| Formula | Case | Functional | Remark | Rising-edge energy at 0.25 Mb in the O K-edge absorption spectrum [eV] | Intensity-weighted mean energy of the O K-edge absorption (528–548 eV) [eV] | X-ray absorption peak energy E_p (O K edge, 1st of 2 peaks) [eV] | E_peak (O K-edge XAS, 2nd of 2 peaks) [eV] |
|---|---|---|---|---|---|---|---|
| am-InGaZnO4 | O atom (neighbours Ga at 1.87 Å (which has 4 O), In at 2.09 Å (6 O), In at 2.13 Å (5 O), Zn at 2.31 Å (5 O)), quenched sample #7, defects: none, rearranged to lower energy, broadening: 1 eV, energy calibration: measured ZnO peak | LAK with a full core hole on r²SCAN geometries | such values missed their lab check; a learned potential made the glass | 532.16 | 538.55 | 533.8 | 538.6 |